First-principles data

At the HSE06 level, AuCeGeH (P4/nmm) shows a calculated energy gap of 0.00 eV.

At the r2SCAN+U level, TiMnGeO6 (P42nm) shows an electron occupation of the 3d subshell per manganese atom of 4.7, a centroid of the occupied Mn 3d PDOS (E_VBM = 0) of -4.44 eV, an electron occupation of the 3d subshell per titanium atom of 1.8, a centroid of the occupied Ti 3d PDOS (E_VBM = 0) of -3.84 eV, an electron occupation of the 4s subshell per germanium atom of 0.6 and a centroid of the occupied Ge 4s PDOS (E_VBM = 0) of -8.21 eV.

According to r2SCAN, ZrCuSiAs-type ZnLaAsO has an elastic tensor component C11 of 172 GPa, an elastic tensor component C12 of 37.0 GPa, an elastic tensor component C13 of 44.2 GPa, an elastic tensor component C33 of 99.8 GPa, an elastic tensor component C44 of 33.1 GPa and an elastic tensor component C66 of 45.4 GPa.

At the r2SCAN level, GaCo8Hf3 (R3m) shows a volume dependence of the magnetic moment, ∂ln m/∂ln V of 1.50 and an inverse volume compressibility of 178 GPa.

According to r2SCAN, Cs2Li2PuO6 (R-3m) has a calculated energy gap of 0.68 eV.

According to r2SCAN, Fe3Ta (R3m) has a magnetization M of 1.65 μ_B/atom.

At the r2SCAN level, Au3Pt3Zr2 (R32) shows a ρλ product along the least favorable axis of 26.5 ×10⁻¹⁶ Ω m².

At the r2SCAN level, CrLi6H8 (Fm-3m) shows a N_3d(E_F) of Cr in states/(eV·Cr atom) of 0.66 and a N_1s(E_F) of H in states/(eV·H atom) of 0.058.

According to r2SCAN, WTa14 (P42/mnm) has a free-carrier plasma frequency of 1.69 eV, a Fermi velocity v_F (rms) of 1.78 ×10⁵ m/s, a ρ_0 × λ of 34.1 ×10⁻¹⁶ Ω m², a min. plasma freq. of 1.64 eV, a largest principal plasma frequency of 1.79 eV and a ρλ along the most favorable axis of 31.4 ×10⁻¹⁶ Ω m².

According to r2SCAN + spin-orbit coupling, C14H19N3 (P21) has a hole-band spin splitting of 0.00 meV and a conduction band spin-splitting energy of 0.00 meV.

At the r2SCAN+U shifted to the HSE06 gap level, V3SrO8 (C2/m) shows a calculated E_onset − E_g of 0.35 eV, a direct optical absorption onset E_onset at 10 μm⁻¹ of 4.31 eV, an α_direct at λ = 589 nm of 0.00 per μm and an ideal solar conversion efficiency of a 0.5 micron thick PV cell without phonon-assisted absorption of 3.7 %.

According to r2SCAN+rVV10, C12H19Cl3O2 (P21) has a splitting of the top two valence bands of 0.00 eV.

According to r2SCAN, Pb13Rh4La3 (Pm-3n) has a V/N of 25.9 A^3/atom.

According to r2SCAN+rVV10, TcCs2Br2Cl4 (C2/m) has an electron effective mass along b of 7.5 mₑ.

According to r2SCAN, In2Au3Si (Cmcm) has a N_5d(E_F) of Au in states/(eV·Au atom) of 0.069, a N_5s(E_F) of In in states/(eV·In atom) of 0.11, a N_5p(E_F) of In in states/(eV·In atom) of 0.28 and a N_3p(E_F) of Si in states/(eV·Si atom) of 0.30.

At the r2SCAN+rVV10 level, MnLaSb2 (P4/nmm) shows a N_5d(E_F) of La in states/(eV·La atom) of 0.21, a N_4f(E_F) of La in states/(eV·La atom) of 0.061, a N_3d(E_F) of Mn in states/(eV·Mn atom) of 0.24, a N_5s(E_F) of Sb in states/(eV·Sb atom) of 0.020 and a N_5p(E_F) of Sb in states/(eV·Sb atom) of 0.17.

According to r2SCAN+U, FeZnMg30O32 (P4/mmm) has a mean atoms-in-molecules (AIM) charge on Mg of 1.74 e, a mean atoms-in-molecules (AIM) charge on Zn of 1.30 e, a mean atoms-in-molecules (AIM) charge on Fe of 1.39 e and a mean atoms-in-molecules (AIM) charge on O of -1.72 e.

At the r2SCAN level, Al2AgSrSi (Imm2) shows a ΔE_f of -0.33 eV/atom.

According to r2SCAN, CaScAs (I4/mmm) has an average atomic basin volume of calcium from Bader analysis of 15.2 Å3, an average atomic basin volume of scandium from Bader analysis of 17.3 Å3 and an average atomic basin volume of arsenic from Bader analysis of 38.9 Å3.

According to r2SCAN, GaZn8Cu6 (R-3) has an interband imaginary permittivity ε″ at 3 eV of 13 and an interband imaginary permittivity ε″ at 5 eV of 5.3.

According to r2SCAN, Cd3O2Cl2 (P21/c) has an energy above the hull (EAH) of 0.0 meV atom⁻¹, an E_coh of 2.95 eV/atom and a density of 5.64 g/cm³.

At the r2SCAN level, Sb2O2Se (I4/mmm) shows an electron occupation of the 5s subshell per antimony atom of 1.8, a centroid of the occupied Sb 5s PDOS (E_VBM = 0) of -7.93 eV, an electron occupation of the 5p subshell per antimony atom of 1.6, a centroid of the occupied Sb 5p PDOS (E_VBM = 0) of -4.98 eV, an electron occupation of the 2p subshell per oxygen atom of 4.9 and a centroid of the occupied O 2p PDOS (E_VBM = 0) of -5.22 eV.

According to r2SCAN+rVV10, PtLa4PS2 (P2/m) has a closest La–P contact distance of 2.96 angstrom, a closest La–Pt contact distance of 2.97 angstrom and a closest La–S contact distance of 2.97 angstrom.

According to r2SCAN, AlCoZr (Pnma) has a density of electronic states at ε_F of 0.65 per eV per atom.

According to r2SCAN+rVV10, BiK3Se3 (P213) has an electric field gradient V_zz at Bi of -28.3 ×10²¹ V/m², an EFG asymmetry (Bi) of 0.00, a size of the Bi NMR quadrupolar coupling C_Q of 289 MHz, a highest Bi NQR frequency of 48.1 MHz, an electric field gradient V_zz at Se of 31.6 ×10²¹ V/m² and an EFG asymmetry (Se) of 0.16.

According to r2SCAN, In5S5Cl (P21/m) has an electron occupation of the 5s subshell per indium atom of 1.2, a centroid of the occupied In 5s PDOS (E_VBM = 0) of -4.59 eV, an electron occupation of the 5p subshell per indium atom of 1.4, an electron occupation of the 3p subshell per sulfur atom of 4.6, a centroid of the occupied S 3p PDOS (E_VBM = 0) of -2.68 eV and an electron occupation of the 3p subshell per chlorine atom of 5.4.

At the r2SCAN level, Ga3Mn4Sc2C3 (C2/c) shows an average atomic basin volume of scandium from Bader analysis of 10.3 Å3, an average atomic basin volume of manganese from Bader analysis of 10.3 Å3, an average atomic basin volume of gallium from Bader analysis of 18.1 Å3 and an average atomic basin volume of carbon from Bader analysis of 11.0 Å3.

According to r2SCAN, Zr2Ag3 (P4/nmm) has a density of electronic states at ε_F of 0.31 per eV per atom.

According to r2SCAN, Al12Fe (Im-3) has a V/N of 15.8 A^3/atom.

According to r2SCAN, Ir2MgGe (P4/mmm) has a volume-specific absorption cross-section σ_abs/V of a small sphere in H₂O (400–700 nm) of 13 μm²/μm³ and a volume-specific absorption cross-section σ_abs/V of a small sphere in H₂O (700–1350 nm) of 6.9 μm²/μm³.

According to r2SCAN+rVV10, Sm3CeRb3S8 (R-3m) has a ΔE_f of -2.12 eV/atom.

At the HSE06 level, Mn3SnP4O16 (Pm) shows a calculated energy gap of 1.10 eV.